orthorhombic KNbO3 / r2SCAN / electron m* (∥ a): 0.37 m₀ / c-axis electron effective mass: 0.76 m₀ / electron m* (∥ b): 0.99 m₀
NaHoCr2O8 (space group #119) / r2SCAN / mn* parallel to the (001) plane: 1.3 m₀ / c-axis electron effective mass: 1.2 m₀